| Formula | Symmetry | System | Theory | Remark | Result |
|---|---|---|---|---|---|
| IGZO | P2/m | antisite Ga on the Zn sublattice next to an O self-interstitial, Ga and Zn ordered in rows, charge -1, C1 symmetry, local vibrational mode: the only one found about its light atoms | DFT (r2SCAN) | its lab check passed, but had no case like this; further local modes may be missing | harmonic wavenumber 925 cm-1; harmonic wavenumber (¹⁸O in place of ¹⁶O at the defect's O) 892 cm-1 |
| amorphous SiO2 surface carrying 4.1 × 10¹⁴ OH/cm² | - | band of the O-H stretch of hydrogen-bonded OH bonded to Si (the highest in wavenumber of 3 such; one mode per cell) at the reacting site before the step O-H* + HfCl4 → O-HfCl3* + HCl, computational cell 1.5 nm² in area | r²SCAN+rVV10 | such values missed their lab check in r2SCAN+rVV10; one small patch, and a learned potential made the glass | harmonic wavenumber 3679 cm-1; harmonic wavenumber with D in place of H 2682 cm-1 |
| otherwise hydrogen-terminated Si(111) surface | - | band of the bend of SiH bonded to three Si (2 modes per cell) at the reacting site after the step PH3(g) → PH2* + H* (at two neighbouring top atoms (bare Si and bare Si)), computational cell 1.2 nm² in area | r²SCAN+rVV10 | the product may have lower forms | harmonic wavenumber (intensity-weighted mean) 627 cm-1; harmonic wavenumber with D in place of H 468 cm-1 |
| 4H-silicon carbide | - | B-for-Si substitution next to a C self-interstitial, 4H polytype, charge 0, Cs symmetry, local vibrational mode: the 3rd highest of 5 | RPBE at r²SCAN's lattice | - | harmonic wavenumber 1060 cm-1 |
| wurtzite gallium nitride | P6_3mc | Fe-for-Ga substitution next to a N self-interstitial, charge -1, Cs symmetry, local vibrational mode: the highest of 3, mainly a stretch of N-N | RPBE at r²SCAN's lattice | - | harmonic wavenumber 1107 cm-1 |
| gaseous NHBr⁻ | - | triplet, in loosely held pieces, anion of: bromohydridonitrogen | ωB97X-D3(BJ) | - | harmonic wavenumber (mode 1 of 4 in ascending order) 152 cm-1; harmonic wavenumber (mode 2 of 4 in ascending order) 427 cm-1; harmonic wavenumber (mode 3 of 4 in ascending order) 428 cm-1; harmonic wavenumber (mode 4 of 4 in ascending order) 3135 cm-1 |
| (0001)-oriented β-Si3N4 with 6.0 NH2 and 6.0 NH surface species per nm² | - | band of the C-H stretch of CH3 bonded to N (the 3rd highest in wavenumber of 3 such; 3 modes per cell) at the reacting site after the step N-H* + SiMe2(NMe2)2 → N-SiMe(NMe2)2* + CH4, computational cell 1.5 nm² in area | r²SCAN+rVV10 | such values missed their lab check in r2SCAN+rVV10; the product may have lower forms | harmonic wavenumber (intensity-weighted mean) 2910 cm-1; anharmonic wavenumber (Morse estimate) 2783 cm-1; harmonic wavenumber with D in place of H 2100 cm-1 |
| hydroxylated α-Al2O3(0001) with a bridging OH density of 15.3 nm⁻² | - | band of the O-H stretch of OH bonded to two Al (the higher in wavenumber of 2 such; 3 modes per cell) at the reacting site before the step O-H* + SiMe3(NMe2) → O-SiMe3* + HNMe2, computational cell 1.4 nm² in area | rev-vdW-DF2 | such values missed their lab check in r2SCAN+rVV10 | harmonic wavenumber (intensity-weighted mean) 3732 cm-1 |
| wurtzite AlN | P63mc | B on Al's site next to O on N's site, charge +1, Cs symmetry, local vibrational mode: the 2nd highest of 2 | DFT (r2SCAN) | may lie within the host's longitudinal optical band | harmonic wavenumber 951 cm-1; harmonic wavenumber (¹⁰B in place of ¹¹B at the defect's B) 979 cm-1 |
| monoclinic gallium(III) oxide | - | C-for-O substitution, charge -1, at a 3-fold site of O, Cs symmetry, local vibrational mode: the 2nd highest of 2 | DFT (r2SCAN) | its lab check passed, but had no case like this | harmonic wavenumber 859 cm-1; harmonic wavenumber (¹³C in place of ¹²C at the defect's C) 829 cm-1 |
| bixbyite indium(III) oxide | - | Al-for-In substitution next to a C-for-O substitution, charge +4, C1 symmetry, local vibrational mode: the 7th highest of 7 found about its light atoms, mostly of atoms other than the defect's C and Al, in a phonon gap | DFT (r2SCAN) | its lab check passed, but had no case like this; further local modes may be missing | harmonic wavenumber 281 cm-1 |
| diamond-cubic germanium | - | O at a substitutional site, at the measured lattice, charge -2, Cs symmetry, local vibrational mode: the 2nd highest of 2 | RPBE | - | harmonic wavenumber (64-site cell, one k-point) 292 cm-1 |
| monoclinic HfO2 | P21/c | interstitial H next to interstitial N, charge 0, C1 symmetry, local vibrational mode: the highest of 4, mainly a stretch of N-H | PBEsol at r²SCAN's lattice | - | harmonic wavenumber 3231 cm-1 |
| gaseous GaBrI⁻ | - | singlet, anion of: bromoiodogallium | ωB97X-D3(BJ) | - | harmonic wavenumber (mode 1 of 3 in ascending order) 63 cm-1; harmonic wavenumber (mode 2 of 3 in ascending order) 165 cm-1; harmonic wavenumber (mode 3 of 3 in ascending order) 203 cm-1 |
| H-covered In0.5Ga0.5P(001)-2×2 | - | band of the P-H stretch of PH bonded to Ga, In and P (one mode per cell) at the reacting site before the step PH3(g) + H* → PH2* + H2(g) (at a surface P atom; with one H on each dimer), computational cell 1.3 nm² in area | rev-vdW-DF2 | - | harmonic wavenumber 2306 cm-1 |
| gaseous TaOI⁻ | - | doublet, anion of: iodooxotantalum | ωB97X-D3(BJ) | - | harmonic wavenumber (mode 1 of 3 in ascending order) 87 cm-1; harmonic wavenumber (mode 2 of 3 in ascending order) 173 cm-1; harmonic wavenumber (mode 3 of 3 in ascending order) 972 cm-1 |